Relaxed structures from a DFT study of SiH2Cl adsorbed on Ru/Si-terminated CsCl-type RuSi(110) precovered with 16.5 Ru per nm²

They can include metastable forms and reference structures, such as a clean host or a free molecule. Learned potentials proposed many of the starting structures, and made any amorphous part.

A slab (ClH2Ru48Si33), relaxed in rev-vdW-DF2 with the first 32 atoms held:
84
Lattice="10.1525 0 0 -3.3842 9.5719 0 0 0 25" pbc="T T F"
Ru 0.846 1.196 6
Si 3.384 1.196 6
Ru 5.922 1.196 6
Si 8.46 1.196 6
Si 0 3.59 6
Ru 2.538 3.59 6
Si 5.076 3.59 6
Ru 7.614 3.59 6
Ru -0.846 5.982 6
Si 1.692 5.982 6
Ru 4.23 5.982 6
Si 6.768 5.982 6
Si -1.692 8.375 6
Ru 0.846 8.375 6
Si 3.384 8.375 6
Ru 5.922 8.375 6
Si 0 0 8.072
Ru 2.538 0 8.072
Si 5.076 0 8.072
Ru 7.614 0 8.072
Ru -0.846 2.393 8.072
Si 1.692 2.393 8.072
Ru 4.23 2.393 8.072
Si 6.768 2.393 8.072
Si -1.692 4.786 8.072
Ru 0.846 4.786 8.072
Si 3.384 4.786 8.072
Ru 5.922 4.786 8.072
Ru -2.538 7.179 8.072
Si 0 7.179 8.072
Ru 2.538 7.179 8.072
Si 5.076 7.179 8.072
Ru 0.835 1.206 10.12
Si 3.367 1.208 10.096
Ru 5.92 1.195 10.094
Ru 2.529 3.595 10.128
Si 5.074 3.632 10.136
Ru 7.608 3.586 10.117
Ru -0.848 5.973 10.13
Si 1.702 5.975 10.139
Ru 4.231 6.002 10.102
Si 6.776 5.971 10.136
Si -1.683 8.376 10.128
Ru 0.849 8.358 10.127
Si 3.401 8.381 10.124
Ru 5.953 8.369 10.113
Si 8.474 1.225 10.184
Si -0.013 3.596 10.183
Ru 2.515 0.048 12.146
Ru 4.269 2.366 12.124
Si 1.712 9.532 12.107
Ru 4.238 9.545 12.141
Si 10.12 0.026 12.228
Ru -0.847 2.442 12.193
Si 6.793 2.384 12.214
Ru 5.938 4.786 12.157
Ru 0.893 4.85 12.201
Ru 2.567 7.149 12.224
Si 5.031 7.127 12.172
Ru -2.529 7.205 12.182
Si 1.687 2.389 12.3
Si -0.055 7.143 12.318
Si 8.39 4.786 12.382
Si 3.319 4.629 12.519
Ru 5.846 1.097 14.062
Ru 5.908 8.224 14.09
Ru 0.844 8.499 14.082
Ru 0.725 1.164 14.202
Ru 4.38 5.973 14.2
Ru 3.328 1.406 14.349
Ru 7.395 3.385 14.278
Ru 4.787 3.466 14.408
Ru 2 3.562 14.389
Ru -0.447 4.602 14.438
Ru 1.744 6.114 14.431
Ru -1.681 8.399 14.373
Ru 7.365 5.995 14.464
Ru 3.324 8.277 14.553
Ru 8.259 0.879 14.668
H 5.878 6.674 15.217
Si -0.46 6.706 15.589
Ru -0.647 2.58 15.715
H -0.32 6.849 17.079
Cl -0.417 2.506 17.904

A slab (ClH2Ru48Si33), relaxed in rev-vdW-DF2 with the first 32 atoms held:
84
Lattice="10.1525 0 0 -3.3842 9.5719 0 0 0 25" pbc="T T F"
Ru 0.846 1.196 6
Si 3.384 1.196 6
Ru 5.922 1.196 6
Si 8.46 1.196 6
Si 0 3.59 6
Ru 2.538 3.59 6
Si 5.076 3.59 6
Ru 7.614 3.59 6
Ru -0.846 5.982 6
Si 1.692 5.982 6
Ru 4.23 5.982 6
Si 6.768 5.982 6
Si -1.692 8.375 6
Ru 0.846 8.375 6
Si 3.384 8.375 6
Ru 5.922 8.375 6
Si 0 0 8.072
Ru 2.538 0 8.072
Si 5.076 0 8.072
Ru 7.614 0 8.072
Ru -0.846 2.393 8.072
Si 1.692 2.393 8.072
Ru 4.23 2.393 8.072
Si 6.768 2.393 8.072
Si -1.692 4.786 8.072
Ru 0.846 4.786 8.072
Si 3.384 4.786 8.072
Ru 5.922 4.786 8.072
Ru -2.538 7.179 8.072
Si 0 7.179 8.072
Ru 2.538 7.179 8.072
Si 5.076 7.179 8.072
Ru 0.841 1.198 10.111
Si 3.354 1.183 10.116
Ru 5.916 1.196 10.094
Si 8.451 1.184 10.115
Ru 2.53 3.598 10.149
Si 5.071 3.603 10.118
Ru 7.617 3.585 10.111
Si 6.766 5.949 10.117
Ru -0.835 5.977 10.149
Ru 4.227 5.985 10.113
Si -1.678 8.375 10.118
Ru 0.849 8.373 10.113
Ru 5.924 8.369 10.094
Si 0.006 3.598 10.185
Si 1.689 5.978 10.181
Si 3.372 8.358 10.182
Ru 4.253 2.326 12.127
Ru 5.881 4.771 12.147
Ru 7.544 7.178 12.127
Ru -0.847 9.528 12.147
Si -0.004 0.042 12.153
Ru 7.632 0.025 12.152
Ru -0.833 2.412 12.169
Si 6.809 2.404 12.153
Ru 2.529 7.166 12.155
Si 5.033 7.195 12.225
Si 1.721 9.537 12.225
Ru 0.837 4.772 12.251
Si 3.4 4.804 12.348
Si 0.012 7.2 12.348
Si 1.775 2.468 12.431
Si -1.648 4.89 12.432
Ru 0.848 1.065 14.129
Ru 5.907 1.305 14.081
Ru 7.49 3.549 14.129
Ru 6.028 8.399 14.08
Ru 4.338 6.112 14.231
Ru 0.931 8.52 14.23
Ru 4.718 3.547 14.327
Ru -1.614 8.024 14.328
Ru 3.32 1.453 14.383
Ru -0.123 3.413 14.426
Ru 7.03 6.008 14.383
Ru 2.29 4.296 14.484
Ru -0.101 5.984 14.482
Ru 8.479 1.223 14.617
Ru 3.529 8.582 14.68
Ru 2.171 6.663 15.49
Si 7.715 0.151 16.607
H 6.724 0.853 17.488
H 5.321 9.024 17.492
Cl 2.154 6.638 17.678

A slab (ClH2Ru48Si33), relaxed in rev-vdW-DF2 with the first 32 atoms held:
84
Lattice="10.1525 0 0 -3.3842 9.5719 0 0 0 25" pbc="T T F"
Ru 0.846 1.196 6
Si 3.384 1.196 6
Ru 5.922 1.196 6
Si 8.46 1.196 6
Si 0 3.59 6
Ru 2.538 3.59 6
Si 5.076 3.59 6
Ru 7.614 3.59 6
Ru -0.846 5.982 6
Si 1.692 5.982 6
Ru 4.23 5.982 6
Si 6.768 5.982 6
Si -1.692 8.375 6
Ru 0.846 8.375 6
Si 3.384 8.375 6
Ru 5.922 8.375 6
Si 0 0 8.072
Ru 2.538 0 8.072
Si 5.076 0 8.072
Ru 7.614 0 8.072
Ru -0.846 2.393 8.072
Si 1.692 2.393 8.072
Ru 4.23 2.393 8.072
Si 6.768 2.393 8.072
Si -1.692 4.786 8.072
Ru 0.846 4.786 8.072
Si 3.384 4.786 8.072
Ru 5.922 4.786 8.072
Ru -2.538 7.179 8.072
Si 0 7.179 8.072
Ru 2.538 7.179 8.072
Si 5.076 7.179 8.072
Ru 0.809 1.222 10.12
Ru 5.902 1.214 10.116
Si 8.456 1.187 10.136
Si 0.012 3.596 10.138
Ru 2.562 3.576 10.116
Ru 7.653 3.564 10.125
Ru -0.88 6.007 10.131
Si 1.684 5.975 10.136
Ru 4.194 6.011 10.125
Si 6.764 5.977 10.128
Ru 0.882 8.349 10.12
Si -1.685 8.385 10.138
Si 3.387 8.389 10.138
Ru 5.957 8.352 10.131
Si 3.386 1.199 10.163
Si 5.072 3.583 10.158
Ru 7.612 0.01 12.113
Ru 0.856 4.788 12.113
Ru 5.94 4.811 12.094
Ru -0.861 9.551 12.084
Si 5.07 0.018 12.248
Si 1.711 2.393 12.248
Ru 4.216 2.374 12.215
Si 6.742 2.396 12.231
Si -1.693 4.79 12.215
Si 3.395 4.763 12.231
Si 5.08 7.179 12.216
Si 0.006 0.006 12.253
Ru -0.832 2.389 12.253
Ru -2.536 7.182 12.284
Si 0.004 7.186 12.254
Ru 2.529 7.191 12.253
Ru 7.54 3.647 14.119
Ru -0.733 5.866 14.146
Ru 4.309 5.931 14.12
Ru 5.776 8.444 14.146
Ru 1.055 1.075 14.162
Ru 6.032 1.139 14.157
Ru 2.446 3.674 14.157
Ru 0.663 8.533 14.161
Ru 8.607 1.339 14.524
Ru -0.095 3.388 14.532
Ru 6.859 6.111 14.537
Ru 1.778 6.169 14.524
Ru 3.227 8.22 14.532
Ru 5.045 3.546 14.592
Ru -1.842 8.162 14.595
Ru 3.523 1.393 14.835
Si 4.888 3.331 16.879
Cl 3.585 1.48 17.176
H 6.052 2.883 17.708
H 4.072 4.278 17.704

A slab (ClH2Ru48Si33), relaxed in rev-vdW-DF2 with the first 32 atoms held:
84
Lattice="10.1525 0 0 -3.3842 9.5719 0 0 0 25" pbc="T T F"
Ru 0.846 1.196 6
Si 3.384 1.196 6
Ru 5.922 1.196 6
Si 8.46 1.196 6
Si 0 3.59 6
Ru 2.538 3.59 6
Si 5.076 3.59 6
Ru 7.614 3.59 6
Ru -0.846 5.982 6
Si 1.692 5.982 6
Ru 4.23 5.982 6
Si 6.768 5.982 6
Si -1.692 8.375 6
Ru 0.846 8.375 6
Si 3.384 8.375 6
Ru 5.922 8.375 6
Si 0 0 8.072
Ru 2.538 0 8.072
Si 5.076 0 8.072
Ru 7.614 0 8.072
Ru -0.846 2.393 8.072
Si 1.692 2.393 8.072
Ru 4.23 2.393 8.072
Si 6.768 2.393 8.072
Si -1.692 4.786 8.072
Ru 0.846 4.786 8.072
Si 3.384 4.786 8.072
Ru 5.922 4.786 8.072
Ru -2.538 7.179 8.072
Si 0 7.179 8.072
Ru 2.538 7.179 8.072
Si 5.076 7.179 8.072
Ru 0.82 1.2 10.104
Si 3.365 1.193 10.132
Ru 5.912 1.217 10.129
Si 8.447 1.185 10.114
Si -0.012 3.603 10.132
Ru 2.534 3.575 10.104
Si 5.063 3.596 10.15
Ru 7.613 3.597 10.125
Si 1.69 5.943 10.133
Ru -0.841 5.989 10.117
Ru 4.242 5.975 10.132
Ru 0.849 8.377 10.097
Si 3.4 8.361 10.1
Ru 5.938 8.361 10.119
Si 6.78 5.971 10.183
Si -1.707 8.347 10.183
Ru 2.526 0.025 12.146
Si 5.057 0.04 12.109
Ru 2.497 7.193 12.125
Ru 4.249 9.514 12.134
Ru 9.293 2.343 12.152
Ru 4.199 2.425 12.239
Si 1.736 2.454 12.159
Ru 5.888 4.72 12.211
Ru 0.814 4.786 12.166
Ru 7.617 7.128 12.196
Si -0.03 7.187 12.23
Si -3.351 9.541 12.236
Si 6.82 2.422 12.308
Si 5.084 7.182 12.3
Si -1.629 4.78 12.397
Si 3.455 4.936 12.54
Ru 5.928 1.075 14.08
Ru 0.841 1.383 14.069
Ru 0.929 8.485 14.067
Ru 2.353 3.622 14.183
Ru 6.04 8.414 14.21
Ru -0.625 6.199 14.31
Ru 3.439 8.16 14.342
Ru 8.457 1.193 14.362
Ru -0.567 3.567 14.386
Ru 4.775 6.018 14.392
Ru 1.966 6.107 14.412
Ru 5.044 3.454 14.464
Ru 7.219 4.983 14.455
Ru 3.414 1.28 14.572
Ru -1.493 8.707 14.673
H 3.625 2.819 15.551
Si 7.264 2.88 15.595
Ru 7.419 7.005 15.729
H 7.139 2.738 17.086
Cl 7.23 7.082 17.921

A slab (Ru48Si32), relaxed in rev-vdW-DF2 with the first 32 atoms held:
80
Lattice="10.1525 0 0 -3.3842 9.5719 0 0 0 25" pbc="T T F"
Ru 0.846 1.196 6
Si 3.384 1.196 6
Ru 5.922 1.196 6
Si 8.46 1.196 6
Si 0 3.59 6
Ru 2.538 3.59 6
Si 5.076 3.59 6
Ru 7.614 3.59 6
Ru -0.846 5.982 6
Si 1.692 5.982 6
Ru 4.23 5.982 6
Si 6.768 5.982 6
Si -1.692 8.375 6
Ru 0.846 8.375 6
Si 3.384 8.375 6
Ru 5.922 8.375 6
Si 0 0 8.072
Ru 2.538 0 8.072
Si 5.076 0 8.072
Ru 7.614 0 8.072
Ru -0.846 2.393 8.072
Si 1.692 2.393 8.072
Ru 4.23 2.393 8.072
Si 6.768 2.393 8.072
Si -1.692 4.786 8.072
Ru 0.846 4.786 8.072
Si 3.384 4.786 8.072
Ru 5.922 4.786 8.072
Ru -2.538 7.179 8.072
Si 0 7.179 8.072
Ru 2.538 7.179 8.072
Si 5.076 7.179 8.072
Ru 0.807 1.224 10.124
Si 3.38 1.191 10.137
Ru 5.883 1.226 10.124
Si 8.456 1.19 10.138
Si 0.004 3.595 10.137
Ru 2.579 3.562 10.124
Si 5.081 3.596 10.138
Ru 7.653 3.562 10.123
Ru -0.884 6.011 10.123
Si 1.688 5.977 10.138
Ru 4.192 6.01 10.123
Si 6.765 5.978 10.137
Ru 0.885 8.348 10.124
Ru 5.962 8.349 10.124
Si -1.688 8.382 10.138
Si 3.388 8.381 10.137
Ru 2.538 0.001 12.085
Ru 7.613 -0.001 12.084
Ru 0.845 4.785 12.084
Ru 5.922 4.786 12.085
Si 0 0.001 12.24
Si 5.076 -0.001 12.236
Si 1.691 2.393 12.236
Si 6.768 2.393 12.241
Si 3.384 4.786 12.241
Si 8.459 4.786 12.235
Si 0.001 7.179 12.241
Si 5.077 7.178 12.235
Ru -0.847 2.394 12.267
Ru 4.229 2.392 12.27
Ru 2.54 7.179 12.268
Ru 7.613 7.177 12.269
Ru 0.998 1.092 14.148
Ru 6.069 1.088 14.147
Ru 2.386 3.692 14.147
Ru 7.467 3.698 14.147
Ru -0.699 5.872 14.146
Ru 4.381 5.88 14.147
Ru 0.698 8.485 14.147
Ru 5.771 8.478 14.146
Ru 3.517 1.385 14.574
Ru 8.584 1.369 14.562
Ru -0.13 3.403 14.569
Ru 4.955 3.419 14.565
Ru 1.814 6.158 14.563
Ru 6.902 6.171 14.575
Ru -1.812 8.204 14.563
Ru 3.253 8.192 14.569
